DFT results

1. V_O in amorphous In-Ga-O (In:Ga = 1:1 at. ratio), model 6 (180 atoms/cell): r2SCAN + transition-state theory (remark: a learned potential made the glass; not checked against measurements) activation energy of diffusion for the defect in the +2 charge state, 100–400 °C 1.13 eV, log10 of the diffusion prefactor in cm²/s (charge +2, 100 to 400 °C) -2.8
2. H at an interstitial site in amorphous In-Ga-Zn oxide (In:Ga:Zn = 5:1:3 at. ratio), model 5 (168 atoms/cell): HSE06 + transition-state theory with r2SCAN prefactors (remark: a learned potential made the glass; the activation energy is too high, to judge by measurements) activation energy of diffusion for the defect in the +1 charge state, 100–400 °C 1.68 eV, log10 of the diffusion prefactor in cm²/s (charge +1, 100 to 400 °C) 0.2